compound & symmetry & case & functional & remark & heat of solution of Li from bulk lithium [eV] \\
\hline
Hf & No. 194 & interstitial Li & RPBE on r2SCAN geometries & not checked against measurements & 2.83 \\